r2SCAN predicts that InAu5Zr6 (space group Immm) has a total DOS at the Fermi energy calculated with SOC of 0.77 per eV per atom.
r2SCAN+U gives Sc2AlMoO6 (space group R3) a modulus of rigidity of 90.4 GPa, a modulus of elasticity of 236 GPa, a Poisson's ratio σ of 0.31, a theoretical density of 4.72 g/cc, an inverse volume compressibility of 202 GPa and an A^U of 0.32.